{"compound": "Al2NP", "space_group": "P3m1", "system": "(11-20) surface, 5.2 Å film", "method": "DFT (PBEsol)", "mean nearest-neighbour (NN) spacing [Å]": 1.967, "film thickness (nucleus to nucleus) [Å]": 4.324, "minimum atomic pair distance r_min [Å]": 1.809}